First-principles data

With vdW-DF2, we obtain for a neutral Sb vacancy in Ga4PAsSb2 (Pmm2) (32-atom cell, from the pure elements) (remark: doubtful: it includes the strain energy of another functional's geometry) an energy of formation of 0.1 eV.
With TASK, we obtain for a (110)-oriented surface of lithium calcium iodide Li2CaI4 (C2/m) (17.3 Å film) a conduction band minimum below the vacuum level of 1.6 eV.
With HSE06, we obtain for a (100)-oriented surface of K2TlPO4 (Imm2) (5.7 Å film) a surface energy σ of 0.3 J/m2.
With r2SCAN, we obtain for a substitutional gold impurity at the silver site in La-Ag-Cu compound La2AgCu (Pmn21) (1 in 8) an energy of substitution of -1.3 eV.
With HSE12, we obtain for In substituting for Pb in Tl2Pb2Se3 (P-1) (1 in 8) (remark: doubtful) a net magnetic moment of the simulation cell (spin only) of 1 μ_B.
Calculations on the (010) surface of Hf2TiMoN2 (Amm2) (11.2 Å film) with optB88-vdW yield a vacuum work function of 3.9 eV.
With r2SCAN, we obtain for a neutral hydrogen interstitial in sodium lanthanum iron oxide NaLa2FeO6 (R-3) (30-atom cell) a largest displacement of a host atom of 0.227 Å.
Calculations on a (100)-oriented slab of Ru-Ni compound Ru4Ni3 (about 8 Å thick ({221} on the underlying cubic axes), with Rh for the outermost Ru) with PBEsol yield a density of states N(E) averaged over approximately E_F ± 0.2 eV of 1.514 states/eV per atom.
With OFR2, we obtain for a neutral O interstitial in Mo4AgCuAl10 (Pmmm) (32-atom cell) a density of states N(E) averaged over approximately E_F ± 0.4 eV of 0.202 states/eV per atom.
Calculations on BaPdCl4 (Pbcn) with PET-OMat-S+D3(BJ) (machine-learned potential) yield a formation enthalpy of -1.8 eV atom⁻¹.
With PET-OMat-S (machine-learned potential), we obtain for the neutral strontium vacancy in strontium rhodium silicide SrRh4Si3 (P4/mmm) (32-atom cell, from the pure elements) an energy of formation of 3.2 eV.
With r2SCAN+SOC, we obtain for Hf2ZrC2 (R-3m) a density of states N(E) averaged over approximately E_F ± 0.4 eV of 0.463 states/eV per atom.
With LDA, we obtain for Bi substituting for Sn (site 2 of 4) in Sn4GeSi7 (P1) (1 in 12) a density of states N(E) averaged over approximately E_F ± 0.4 eV of 0.160 states/eV per atom.
With r2SCAN, we obtain for the (10-10) surface of Al2O3 (P63/mmc) (7.8 Å film) a valence band maximum below the vacuum level of 6.5 eV.
Calculations on a substitutional cadmium impurity at the magnesium site in sodalite-type Mg4P6N12S (1 in 8) with HSE06 yield a theoretical widest DOS gap near the Fermi level E_F of 5.850 eV and a theoretical gap between the highest occupied and lowest unoccupied levels of 5.850 eV.
Calculations on the neutral titanium vacancy (6-fold site) in Ti-Co compound Ti7Co6 (R-3m) (52-atom cell) with r2SCAN yield a density of states N(E) averaged over approximately E_F ± 0.4 eV of 1.039 states/eV per atom.